With r²SCAN on r²SCAN+rVV10 geometries, we obtain for a surface Ti atom (bonded to 2 O and 3 N, and to O of the adsorbate; 1.2 Å below the adsorbate-free surface's top heavy atom; one of 2 alike) beside reacted O3 (split into O (on Ti) and O2 (on Ti)) on TiN(111), with a full layer of O in the places of the next N, and H on one O in three (coverage 1.08 per nm²) (remark: an idealized termination; other products may be lower) a Bader charge of Ti (ground state) of 1.99 e and a Bader charge of Ti (with the core hole, counting its charge) of 1.62 e.
Calculations on Sb at the Ti position in anatase (titanium(IV) oxide) (charge +1, atom: Ti with 6 O at 1.91 to 2.01 Å, 3.8 Å from the defect) with r2SCAN yield a Bader charge of Ti (ground state) of 2.33 e.
Calculations on a surface Ti atom (bonded to 8 Si, and to S of the adsorbate; level with the adsorbate-free surface's top heavy atom) beside intact adsorbed EtSH on bare C54-TiSi2(001) (coverage 0.64 per nm²) with r²SCAN on r²SCAN+rVV10 geometries (remark: the thin slab distorts; the surface is metastable, as it has a lower form) yield a Bader charge of Ti (ground state) of 1.27 e and a Bader charge of Ti (with the core hole, counting its charge) of 0.87 e.